First-principles data

formula, symmetry, case, theory, remark, quadrupole coupling eQVzz/h of ¹¹⁵In [MHz], net spin on the atom (in its Voronoi cell) [electrons]
bixbyite In2O3, Ia-3, "Zr on In's site next to interstitial F, charge +1, spin 1/2, on the In site with 6 O at a mean 2.19 Å, about C1 symmetry, nucleus: In with 6 O at 2.11 to 2.24 Å, 4.62 Å from the atom with the most spin", PBEsol on HSE06 geometries, "a lower, rearranged state exists", 98.4, 0.002